Simulation summary

model SiOCH: methylated a-SiO$_{2}$, 2.8 Si-CH$_{3}$ nm⁻², 1.4 OH nm⁻², bis(ethylcyclopentadienyl)ruthenium adsorbed on a full inhibitor layer of tris(dimethylamino)(methyl)silane (bound by SiMe(NMe2)3 + H* → SiC5H15N2* + C2H7N; 0.7 per nm²), slab cell with a surface area of 1.45 nm² | optB88-vdW//r2SCAN+rVV10 (remark: not checked against measurements; one patch of a glass that a learned potential made; the slab may have a lower form) | molecular adsorption energy (negative if bound): -0.92 eV
a-Si$_{3}$N$_{4}$ with 4.3 NH$_{2}$/nm² and 4.3 NH/nm², bis(ethylcyclopentadienyl)ruthenium adsorbed on a full inhibitor layer of dichlorodimethylsilane (bound by SiMe2Cl2 + H* → SiC2H6Cl* + HCl; 2.6 per nm²), less one molecule per cell,, slab cell with a surface area of 1.16 nm² | optB88-vdW//r2SCAN+rVV10 (remark: not checked against measurements; one patch of a glass that a learned potential made; the slab has a lower form) | molecular adsorption energy (negative if bound): -1.14 eV
bare W(110) surface, bis(cyclopentadienyl)dimethylhafnium adsorbed on a full inhibitor layer of pyridine (bound by pyridine → C5H4N* + ½ H2; 4.7 per nm²), slab cell with a surface area of 1.48 nm² | r2SCAN+rVV10 (remark: not checked against measurements) | molecular adsorption energy (negative if bound): -0.69 eV
Ru(0001) with 1 ML of H in fcc hollow sites, MoCl5 adsorbed, slab cell with a surface area of 1.01 nm² | optB88-vdW//r2SCAN+rVV10 (remark: not checked against measurements; crowded by its periodic images; the adsorbed molecule is an ion) | molecular adsorption energy (negative if bound): -0.78 eV